Calculated properties

HSE predicts that CrAsSe [P2_13] has a maximum spin magnetic moment on a single atom of 3.097 μB.
HSE predicts that CdCrO6I [P312] (remark: not the ground state) has a maximum spin magnetic moment on a single atom of 2.578 μB.